Computed values

Within r²SCAN+rVV10, Zr4Cu4Si3Ge (space group Pm, monoclinic) is found to have a formation energy of -0.7 eV per atom.